First-principles data

r2SCAN+rVV10 predicts that CuAu-I ordered In0.5Ga0.5As (P-4m2, no. 115) has a lowest frequency by r2SCAN with dispersion forces among the optical phonons at the zone's centre and the waves that double the cell of 45 cm⁻¹. r2SCAN+rVV10 gives Ag2HgGeS4 (Pc, no. 7) a lowest frequency by r2SCAN with dispersion forces among the optical phonons at the zone's centre and the waves that double the cell of 16 cm⁻¹.